DFT results

When an O vacancy near the interface of SiO2 on the polar faces of 4H-SiC (model 3) (4.4 Å into the amorphous SiO2 from interface 2, the C face, (000-1), of 4H-SiC against SiO2, at a site bonded to 2 Si) is calculated with r²SCAN (remark: one site in one model; a metastable level in HSE06; the same calculation in HSE06 missed its lab check), the +2/+1 trap level above the valence band edge of 4H-SiC is 0.06 eV.